Calculated properties

* orthorhombic ordered In0.8Al0.2P0.2As0.8 (Imm2, no. 44): PET-OMat-S (machine-learned potential) elastic Debye temperature θ_D 265.0 K
* rhombohedral RbYSeTe (R3m, no. 160): rev-vdW-DF2 CBM effective mass 0.50 mₑ
* tetragonal Cs2K2OCl2 (I4/mmm, no. 139): DFT-r2SCAN E_form -1.8 eV per atom
* orthorhombic NbMoRhAl5 (Pmm2, no. 25): DFT (LDA) N(E) within ~0.2 eV of E_F 0.562 states/eV per atom
* LiNO3 (R32): r2SCAN0 computed E_gap 6.1 eV
* Sc4InAlN6 (Amm2): DFT-r2SCAN CBM effective mass 0.36 mₑ
* tetragonal LiCuGa2S4 (I-4, no. 82): DFT-HSE06 mass density 3.619 g/cm3, mean nearest-neighbour distance 2.308 Å, lattice constant a 5.444 Å, c lattice constant 10.47 Å, mean separation ⟨d⟩ between sulfur and its 4 closest neighbors 2.329 Å
* tetragonal AgCuAsO4 (I-4, no. 82): SCAN0 magnetization M 0.1 μB/atom
* HfZrTiN3 (P3m1): DFT-PBEsol N(E) within ~0.2 eV of E_F 0.340 states/eV per atom, isotropic shear modulus μ (Hill approximation) 172.1 GPa, VRH Young's modulus 427.3 GPa, elastic stiffness c11 489.9 GPa, elastic stiffness c12 144.7 GPa, elastic stiffness c13 189.6 GPa
* L10 PtMn, ε_biax = +2.25% in the (110) plane: DFT-r2SCAN strain perpendicular to the (110) plane -2.336 %
* tetragonal TaMnRu2 (P4/mmm, no. 123): PBEsol+SOC N(E) within ~0.4 eV of E_F 0.614 states/eV per atom, highest spin moment of any atom 3.240 μ_B, max. abs. orbital moment on a single atom 0.035 μ_B
* tetragonal SrMg6Ga2 (P4/mmm, no. 123): DFT-r2SCAN lattice constant a 4.548 Å, c lattice constant 10.22 Å, mass density 2.930 g/cm3, mean nearest-neighbour distance 2.892 Å, mean separation ⟨d⟩ between gallium and its 5 closest neighbors 2.733 Å